Co4NiV3Si4 (Pm, #6) by r2SCAN (remark: doubtful) → ⟨d⟩ from the Ni site to its 11 NNs 2.610 Å